Simulation summary

interface-adjacent As vacancy in the Al2O3/In0.5Ga0.5As(001) heterostructure with a cation-terminated In0.5Ga0.5As surface, at a depth of 7.9 Å in In0.5Ga0.5As from interface 2 with Al2O3, bottom In0.5Ga0.5As(001) face with cation termination, site with bonds to 2 Ga and 2 In by HSE06 (remark: one site in one model; one charge is only metastable; this method missed its lab check) → transition level above valence band of In0.5Ga0.5As (+3/+2) -0.02 eV, transition level below conduction band of In0.5Ga0.5As (+3/+2) 0.54 eV, transition level above valence band of amorphous Al2O3 (+3/+2) 1.86 eV, transition level below conduction band of amorphous Al2O3 (+3/+2) 3.58 eV, transition level above valence band of In0.5Ga0.5As (+3/+1) -0.31 eV, transition level below conduction band of In0.5Ga0.5As (+3/+1) 0.83 eV